First-principles data

At the r2SCAN+rVV10 level, the non-polar Pbcn phase of HfO$_{2}$ (unstrained) shows a smallest pseudocubic lattice constant of 4.901 Å, an intermediate edge length of the pseudocubic cell of 5.204 Å and a longest cell edge in the pseudocubic setting of 5.713 Å.
According to r2SCAN, antipolar orthorhombic (Pbca) HfO2 with Al on 12.5% of the cation sites and compensating vacancies on 3.12% of the O sites, with the dopants filling adjacent cation planes in turn, normal to the polar phase's a axis (σ = 0, Hf$_{28}$Al$_{4}$O$_{62}$ supercell) (remark: not checked against measurements) has a smallest pseudocubic lattice constant of 4.990 Å, an intermediate edge length of the pseudocubic cell of 5.012 Å and a longest cell edge in the pseudocubic setting of 5.185 Å.
At the r2SCAN+rVV10 level, monoclinic (P21/c) ZrO2 (clamped to the polar phase's (111) plane at -3% biaxial strain, in its own lowest orientation) (remark: not checked against measurements) shows a smallest pseudocubic lattice constant of 5.106 Å, an intermediate edge length of the pseudocubic cell of 5.124 Å and a longest cell edge in the pseudocubic setting of 5.261 Å.
According to LDA, germanium-doped ZrO$_{2}$, monoclinic P21/c polymorph, 6.25% cation-site doping (epitaxially strained to the (001) plane of the polar phase at -3% biaxial strain, in its own lowest-energy orientation, single Zr$_{30}$Ge$_{2}$O$_{64}$ SQS) (remark: not checked against measurements) has a smallest pseudocubic lattice constant of 4.848 Å, an intermediate edge length of the pseudocubic cell of 5.071 Å and a longest cell edge in the pseudocubic setting of 5.369 Å.
At the LDA level, tetragonal (P42/nmc) ZrO$_{2}$ co-doped with Y on 6.25% and Ce on 3.12% of the cation sites, with compensating vacancies on 1.56% of the O sites (fully relaxed, single Zr$_{29}$Y$_{2}$CeO$_{63}$ SQS) shows a smallest pseudocubic lattice constant of 5.060 Å, an intermediate edge length of the pseudocubic cell of 5.070 Å and a longest cell edge in the pseudocubic setting of 5.098 Å.
According to r2SCAN+rVV10, 6.25 cat.% Ge-doped tetragonal Hf$_{0.5}$Zr$_{0.5}$O$_{2}$ (P42/nmc) with 3.12% uncompensated O vacancies per O site (fully relaxed, single Hf$_{15}$Zr$_{15}$Ge$_{2}$O$_{62}$ SQS) (remark: not checked against measurements) has a smallest pseudocubic lattice constant of 5.067 Å, an intermediate edge length of the pseudocubic cell of 5.068 Å and a longest cell edge in the pseudocubic setting of 5.179 Å.
At the r2SCAN+rVV10 level, tetragonal (P42/nmc) Hf0.5Zr0.5O2 with Mg on 6.25% of the cation sites and compensating vacancies on 3.12% of the O sites (stress-free, one quasi-random Hf15Zr15Mg2O62 cell) (remark: not checked against measurements) shows a smallest pseudocubic lattice constant of 5.065 Å, an intermediate edge length of the pseudocubic cell of 5.070 Å and a longest cell edge in the pseudocubic setting of 5.148 Å.
According to r2SCAN, the antipolar Pbca phase of HfO$_{2}$ with Sc substituted on 18.8% of the cation sites and 4.69% of the O sites vacant for charge compensation (fully relaxed, single Hf$_{26}$Sc$_{6}$O$_{61}$ SQS) (remark: not checked against measurements) has a smallest pseudocubic lattice constant of 5.024 Å, an intermediate edge length of the pseudocubic cell of 5.077 Å and a longest cell edge in the pseudocubic setting of 5.184 Å.
According to r2SCAN+rVV10, monoclinic (P21/c) ZrO2 with Se on 6.25% of the anion sites (stress-free, Zr32O60Se4 cell) (remark: not checked against measurements) has a smallest pseudocubic lattice constant of 5.227 Å, an intermediate edge length of the pseudocubic cell of 5.259 Å and a longest cell edge in the pseudocubic setting of 5.317 Å.
At the r2SCAN level, Ti-doped antipolar orthorhombic Pbca Hf$_{0.5}$Zr$_{0.5}$O$_{2}$ with 9.38% of the cation sites occupied by Ti (fully relaxed, single Zr$_{15}$Hf$_{14}$Ti$_{3}$O$_{64}$ SQS) (remark: not checked against measurements) shows a smallest pseudocubic lattice constant of 4.996 Å, an intermediate edge length of the pseudocubic cell of 5.059 Å and a longest cell edge in the pseudocubic setting of 5.224 Å.
According to PBEsol, antipolar orthorhombic Pbca Hf$_{0.5}$Zr$_{0.5}$O$_{2}$ (epitaxially strained to the (111) plane of the polar phase at -3% biaxial strain, in its own lowest-energy orientation, single Hf$_{16}$Zr$_{16}$O$_{64}$ SQS) (remark: not checked against measurements) has a smallest pseudocubic lattice constant of 4.961 Å, an intermediate edge length of the pseudocubic cell of 5.007 Å and a longest cell edge in the pseudocubic setting of 5.173 Å.
At the r2SCAN level, tetragonal (P42/nmc) ZrO2 with Sr on 6.25% of the cation sites and compensating vacancies on 3.12% of the O sites (clamped to the polar phase's (111) plane at -2% biaxial strain, in its own lowest orientation, one quasi-random Zr30Sr2O62 cell) (remark: not checked against measurements; the tetragonal cell is distorted, and is tetragonal only on average) shows a smallest pseudocubic lattice constant of 5.133 Å, an intermediate edge length of the pseudocubic cell of 5.145 Å and a longest cell edge in the pseudocubic setting of 5.206 Å.
According to r2SCAN+rVV10, Ca-doped, O-deficient tetragonal Hf$_{0.5}$Zr$_{0.5}$O$_{2}$ (P42/nmc) with Ca on 3.12% of cation sites and compensating vacancies on 1.56% of O sites (epitaxially strained to the (001) plane of the polar phase at -2% biaxial strain, in its own lowest-energy orientation, single Zr$_{16}$Hf$_{15}$CaO$_{63}$ SQS) (remark: not checked against measurements) has a smallest pseudocubic lattice constant of 4.944 Å, an intermediate edge length of the pseudocubic cell of 5.148 Å and a longest cell edge in the pseudocubic setting of 5.201 Å.
At the r2SCAN level, monoclinic P21/c Hf$_{0.5}$Zr$_{0.5}$O$_{2}$ with 3.12% cation-site Zn doping and 1.56% of O sites vacant for charge compensation (epitaxially strained to the (111) plane of the polar phase at -2% biaxial strain, in its own lowest-energy orientation, single Zr$_{16}$Hf$_{15}$ZnO$_{63}$ SQS) (remark: not checked against measurements; the monoclinic phase is strongly distorted) shows a smallest pseudocubic lattice constant of 5.056 Å, an intermediate edge length of the pseudocubic cell of 5.166 Å and a longest cell edge in the pseudocubic setting of 5.362 Å.
According to LDA, Al+W co-substituted Hf$_{0.5}$Zr$_{0.5}$O$_{2}$ with the tetragonal P42/nmc structure (cation-site fractions: 12.5% Al, 6.25% W) (fully relaxed, single Hf$_{13}$Zr$_{13}$Al$_{4}$W$_{2}$O$_{64}$ SQS) (remark: not checked against measurements; the tetragonal cell is distorted, and is tetragonal only on average) has a smallest pseudocubic lattice constant of 4.982 Å, an intermediate edge length of the pseudocubic cell of 4.992 Å and a longest cell edge in the pseudocubic setting of 5.141 Å.
According to PBEsol, cerium-doped HfO$_{2}$, monoclinic P21/c polymorph, 6.25% cation-site doping (epitaxially strained to the (001) plane of the polar phase at +2% biaxial strain, in its own lowest-energy orientation, single Hf$_{30}$Ce$_{2}$O$_{64}$ SQS) (remark: not checked against measurements) has a smallest pseudocubic lattice constant of 5.143 Å, an intermediate edge length of the pseudocubic cell of 5.146 Å and a longest cell edge in the pseudocubic setting of 5.352 Å.
At the LDA level, tetragonal (P42/nmc) Hf$_{0.5}$Zr$_{0.5}$O$_{2}$ co-doped with Gd on 3.12% and Ga on 3.12% of the cation sites, with compensating vacancies on 1.56% of the O sites (fully relaxed, single Hf$_{15}$Zr$_{15}$GdGaO$_{63}$ SQS) (remark: not checked against measurements) shows a smallest pseudocubic lattice constant of 5.025 Å, an intermediate edge length of the pseudocubic cell of 5.029 Å and a longest cell edge in the pseudocubic setting of 5.103 Å.
At the PBEsol level, tetragonal (P42/nmc) Hf$_{0.5}$Zr$_{0.5}$O$_{2}$ doped with 12.5 at.% Ce (cation basis) (epitaxially strained to the (111) plane of the polar phase at -2% biaxial strain, in its own lowest-energy orientation, single Hf$_{14}$Zr$_{14}$Ce$_{4}$O$_{64}$ SQS) (remark: not checked against measurements; the tetragonal cell is distorted, and is tetragonal only on average) shows a smallest pseudocubic lattice constant of 5.113 Å, an intermediate edge length of the pseudocubic cell of 5.122 Å and a longest cell edge in the pseudocubic setting of 5.240 Å.
At the r2SCAN+rVV10 level, tetragonal (P42/nmc) Hf$_{0.5}$Zr$_{0.5}$O$_{2}$ co-doped with Y on 6.25% and Ti on 3.12% of the cation sites, with compensating vacancies on 1.56% of the O sites (fully relaxed, single Zr$_{15}$Hf$_{14}$Y$_{2}$TiO$_{63}$ SQS) (remark: not checked against measurements) shows a smallest pseudocubic lattice constant of 5.081 Å, an intermediate edge length of the pseudocubic cell of 5.082 Å and a longest cell edge in the pseudocubic setting of 5.159 Å.
At the LDA level, Y-doped, O-deficient tetragonal Hf$_{0.5}$Zr$_{0.5}$O$_{2}$ (P42/nmc) with Y on 6.25% of cation sites and compensating vacancies on 1.56% of O sites (epitaxially strained to the (001) plane of the polar phase at +3% biaxial strain, in its own lowest-energy orientation, single Hf$_{15}$Zr$_{15}$Y$_{2}$O$_{63}$ SQS) (remark: not checked against measurements; the tetragonal cell is distorted, and is tetragonal only on average) shows a smallest pseudocubic lattice constant of 5.014 Å, an intermediate edge length of the pseudocubic cell of 5.163 Å and a longest cell edge in the pseudocubic setting of 5.363 Å.
According to PBEsol, monoclinic P21/c Hf$_{0.5}$Zr$_{0.5}$O$_{2}$ with 12.5% cation-site Ga doping and 3.12% of O sites vacant for charge compensation (fully relaxed, single Hf$_{14}$Zr$_{14}$Ga$_{4}$O$_{62}$ SQS) (remark: not checked against measurements) has a smallest pseudocubic lattice constant of 5.098 Å, an intermediate edge length of the pseudocubic cell of 5.148 Å and a longest cell edge in the pseudocubic setting of 5.284 Å.
According to r2SCAN+rVV10, polar orthorhombic (Pca21) HfO2 with Ba on 3.12% of the cation sites and compensating vacancies on 1.56% of the O sites (clamped to the polar phase's (111) plane at +1% biaxial strain, in its own lowest orientation, one quasi-random Hf31BaO63 cell) (remark: not checked against measurements) has a smallest pseudocubic lattice constant of 5.041 Å, an intermediate edge length of the pseudocubic cell of 5.084 Å and a longest cell edge in the pseudocubic setting of 5.277 Å.
According to LDA, antipolar o-Hf$_{0.5}$Zr$_{0.5}$O$_{2}$ (Pbca) with 6.25% of cation sites occupied by Y and 6.25% by Ta (fully relaxed, single Hf$_{14}$Zr$_{14}$Y$_{2}$Ta$_{2}$O$_{64}$ SQS) (remark: not checked against measurements) has a smallest pseudocubic lattice constant of 4.978 Å, an intermediate edge length of the pseudocubic cell of 5.026 Å and a longest cell edge in the pseudocubic setting of 5.196 Å.
At the r2SCAN level, monoclinic (P21/c) Hf0.5Zr0.5O2 with Ti on 6.25% of the cation sites (clamped to the polar phase's (001) plane at +1% biaxial strain, in its own lowest orientation, one quasi-random Hf15Zr15Ti2O64 cell) (remark: not checked against measurements) shows a smallest pseudocubic lattice constant of 5.081 Å, an intermediate edge length of the pseudocubic cell of 5.237 Å and a longest cell edge in the pseudocubic setting of 5.318 Å.
According to LDA, polar orthorhombic (Pca21) HfO$_{2}$ with Ti on 6.25% of the cation sites (epitaxially strained to the (111) plane of the polar phase at -1% biaxial strain, in its own lowest-energy orientation, single Hf$_{30}$Ti$_{2}$O$_{64}$ SQS) (remark: not checked against measurements) has a smallest pseudocubic lattice constant of 4.937 Å, an intermediate edge length of the pseudocubic cell of 4.963 Å and a longest cell edge in the pseudocubic setting of 5.148 Å.
According to PBEsol, polar orthorhombic (Pca21) ZrO2 with Ca on 3.12% of the cation sites and compensating vacancies on 1.56% of the O sites (clamped to the polar phase's (001) plane at +1% biaxial strain, in its own lowest orientation, one quasi-random Zr31CaO63 cell) (remark: not checked against measurements) has a smallest pseudocubic lattice constant of 5.029 Å, an intermediate edge length of the pseudocubic cell of 5.105 Å and a longest cell edge in the pseudocubic setting of 5.312 Å.
At the HSE06 level, Er-doped, O-deficient tetragonal Hf$_{0.5}$Zr$_{0.5}$O$_{2}$ (P42/nmc) with Er on 6.25% of cation sites and compensating vacancies on 1.56% of O sites (fully relaxed, single Hf$_{15}$Zr$_{15}$Er$_{2}$O$_{63}$ SQS) (remark: not checked against measurements) shows a smallest pseudocubic lattice constant of 5.082 Å, an intermediate edge length of the pseudocubic cell of 5.090 Å and a longest cell edge in the pseudocubic setting of 5.173 Å.
According to r2SCAN, tetragonal (P42/nmc) Hf0.5Zr0.5O2 with Ge on 6.25% of the cation sites (clamped to the polar phase's (111) plane at +3% biaxial strain, in its own lowest orientation, one quasi-random Hf15Zr15Ge2O64 cell) (remark: not checked against measurements; the tetragonal cell is distorted, and is tetragonal only on average) has a smallest pseudocubic lattice constant of 5.090 Å, an intermediate edge length of the pseudocubic cell of 5.148 Å and a longest cell edge in the pseudocubic setting of 5.276 Å.
At the r2SCAN+rVV10 level, La-doped, O-deficient tetragonal Hf$_{0.5}$Zr$_{0.5}$O$_{2}$ (P42/nmc) with La on 6.25% of cation sites and compensating vacancies on 1.56% of O sites (epitaxially strained to the (111) plane of the polar phase at +1% biaxial strain, in its own lowest-energy orientation, single Hf$_{15}$Zr$_{15}$La$_{2}$O$_{63}$ SQS) (remark: not checked against measurements; the tetragonal cell is distorted, and is tetragonal only on average) shows a smallest pseudocubic lattice constant of 5.115 Å, an intermediate edge length of the pseudocubic cell of 5.137 Å and a longest cell edge in the pseudocubic setting of 5.236 Å.
At the r2SCAN level, monoclinic P21/c ZrO$_{2}$ with 6.25% cation-site Ga doping and 1.56% of O sites vacant for charge compensation (epitaxially strained to the (001) plane of the polar phase at +2% biaxial strain, in its own lowest-energy orientation, single Zr$_{30}$Ga$_{2}$O$_{63}$ SQS) (remark: not checked against measurements) shows a smallest pseudocubic lattice constant of 5.156 Å, an intermediate edge length of the pseudocubic cell of 5.163 Å and a longest cell edge in the pseudocubic setting of 5.386 Å.
According to LDA, antipolar orthorhombic (Pbca) ZrO2 with La on 12.5% of the cation sites and compensating vacancies on 3.12% of the O sites, with the dopants clustered on neighbouring sites (stress-free, Zr28La4O62 cell) (remark: not checked against measurements) has a smallest pseudocubic lattice constant of 5.059 Å, an intermediate edge length of the pseudocubic cell of 5.134 Å and a longest cell edge in the pseudocubic setting of 5.240 Å.
At the r2SCAN+rVV10 level, tetragonal (P42/nmc) Hf0.5Zr0.5O2 with Ga on 12.5% of the cation sites and Ta on 12.5% of the cation sites (stress-free, one quasi-random Hf12Zr12Ga4Ta4O64 cell) (remark: not checked against measurements) shows a smallest pseudocubic lattice constant of 5.022 Å, an intermediate edge length of the pseudocubic cell of 5.025 Å and a longest cell edge in the pseudocubic setting of 5.227 Å.